First-principles data

Compound	Space group	System	Functional	Result
Mg3Au2Zn2	Cmmm	-	r2SCAN+SOC	density of states within about 0.2 eV of the Fermi level 0.265 states/eV per atom
GaAlPAs (11$\bar{2}$0)	P3m1	thickness t = 7.8 Å	TASK	calculated band gap 2.41 eV